Q: What does DFT (r2SCAN) give for Y$_{6}$MoO$_{12}$ (space group R$\bar{3}$, #148) (remark: doubtful)?
A: The hole eff. mass (directional harmonic avg.) is 2.170 m0.

Task: estimate the PET-OMAD-S (machine-learned potential) result for WAs (space group Cmcm, #63) (-3% biaxial strain in the (001) plane).
Answer: strain energy per atom 38.95 meV/atom and half-trace of the in-plane stress tensor (compression negative) -14.06 GPa

Task: estimate the DFT (r2SCAN) result for FeGaAl (space group Pmmm, #47).
Answer: DOS near E$_{F}$ (about ±0.2 eV) 0.344 states/eV per atom, average electron speed at the Fermi level 6.363 10⁵ m/s, degree of spin polarisation around E$_{F}$ 5.50 % and maximum local spin moment 1.651 μB

Q: What does SevenNet-l3i5 (machine-learned potential) give for LaScAl$_{2}$O$_{6}$ (space group R32, #155) (remark: without LO-TO splitting)?
A: The highest Γ-point phonon frequency is 729 cm⁻¹.

Q: What does HSE06+D3 give for C$_{6}$H$_{8}$As$_{2}$ (space group P2$_{1}$/c, #14)?
A: The average distance from the As site to its 2 nearest neighbors is 1.934 Å.

Task: estimate the DFT (r2SCAN) result for NbV2P (space group Cmcm).
Answer: formation energy per atom -0.8 eV/atom

Q: What does hybrid DFT (HSE06) give for Hf$_{5}$C$_{4}$O (space group R$\bar{3}$m, #166) (on the lattice of Ti5C4O)?
A: The calculated electronic band gap is 0.0 eV.

Q: What does PET-OMat-S (machine-learned potential) give for MgCd$_{2}$HgTe$_{4}$ (space group P3m1, #156)?
A: The atomic volume is 36 Å3/atom.

Task: estimate the DD-r2SCANH result for Mg$_{4}$SSe$_{3}$ (space group Amm2, #38).
Answer: calculated E$_{g}$^dir 4.528 eV

Task: estimate the GLLB-SC result for LiCoC$_{4}$O$_{4}$ (space group P$\bar{4}$3m, #215) (at 2 GPa).
Answer: calculated E$_{g}$^dir 6.408 eV

Q: What does SevenNet-0+D3(BJ) (machine-learned potential) give for MgHg4S5 (space group P63mc)?
A: The Debye characteristic temperature from elastic data is 149.7 K.

Q: What does HSEsol+SOC give for TaNbPd$_{6}$ (space group P$\bar{6}$m2, #187) (-1% biaxial strain in the (11-20) plane)?
A: The DOS near E$_{F}$ (about ±0.2 eV) is 0.385 states/eV per atom.

Q: What does DFT (r2SCAN) give for Y$_{2}$C$_{3}$ (space group I$\bar{4}$3d, #220) (+2.4% uniaxial strain along [001])?
A: The mass density is 4.997 g cm⁻³, the mean nearest-neighbour (NN) spacing is 1.797 Å, the d$_{min}$(C–first shell) is 1.329 Å, the maximum first-shell C–neighbour separation r$_{max}$ is 1.341 Å and the mean ε$_{trans}$ is -0.437 %.
Experimentally, Y2C3 (Pu2C3 type, I-43d) has a density of 5.09 g/cm³ (X-ray density; prepared at 70 kbar, 1300 C, X-ray diffraction).

Task: estimate the AM05 result for BaCaAu$_{2}$As$_{2}$ (space group P$\bar{3}$m1, #164).
Answer: formation energy per atom -0.9 eV/atom

Task: estimate the DFT-PBEsol result for Ti$_{4}$AgAl$_{5}$ (space group P4/mmm, #123) (+1.6% uniaxial strain along [001]).
Answer: atomic volume 16 Å3/atom

Q: What does HSE12s give for Ba2Mo2CO5 (space group P4/mmm)?
A: The calculated electronic band gap is 0.0 eV.